Simulation summary

r2SCAN+SOC gives ZrAg2 (I4/mmm, #139) a density of states within about 0.2 eV of the Fermi energy of 0.527 states/eV per atom and an average Fermi velocity of 2.460 10⁵ m/s.

mBEEF gives a neutral selenium vacancy (V_Se) (site 2 of 2) in a sheet of Zr3S2Se4 (27-atom simulation cell, with respect to the elemental phases) (remark: doubtful: it includes the strain energy of another functional's geometry) an E_form of 2.87 eV.

GAM predicts that beta-Nb2C(11-20) (slab thickness = 10.8 Å) has a density of states within about 0.2 eV of the Fermi energy of 0.703 states/eV per atom.

hybrid DFT (HSE06) gives Hf2Co2Au (P4/mbm) a density of states within about 0.2 eV of the Fermi energy of 0.588 states/eV per atom.

DFT (r2SCAN) gives Ta3Mo3CN5 (P2) a cell volume per atom of 10.5 Å³/atom.

DFT (r2SCAN) gives lead on the gallium site (Pb_Ga) in Ti4GaGeN2 (P-6m2, #187) (on 1 of 4 sublattice sites) a density of states within about 0.4 eV of the Fermi energy of 0.509 states/eV per atom.

DFT (r2SCAN) predicts that a neutral sulfur antisite on the silver site (S_Ag) in Na2AgAsS4 (I-4, #82) (32-atom simulation cell, with respect to the elemental phases) has an E_form of 1.38 eV.

DFT (r2SCAN) gives a neutral boron interstitial defect (B_i) in NbPt3 (I4/mmm, #139) (supercell of 36 atoms) a largest atomic shift in the host crystal of 0.190 Å.

PET-MAD-S 1.6 (machine-learned potential) gives RbHgF2Br (P21/m, #11) (remark: without LO-TO splitting) a maximum zone-center phonon frequency (no LO-TO splitting) of 404 1/cm.

WC predicts that AlGaBi2V4O16 (P1, #1) (remark: doubtful: it includes the strain energy of another functional's geometry) has a ΔE_mix vs. P-1 GaBiV2O8 and P-1 AlBiV2O8 of 0.579 meV atom⁻¹.

DFT-PBEsol gives a (100) film of Ba3Pd7In2 (about 14 Å thick (on the ordered crystal's own axes), with Al for the outermost In) (remark: doubtful: a label or description may not fit the structure that was computed) a density of states within about 0.2 eV of the Fermi energy of 0.453 states/eV per atom.

vdW-DF predicts that CsRbCa2H6 (Fm-3m, #225) has a CBM effective mass of 0.52 m_e.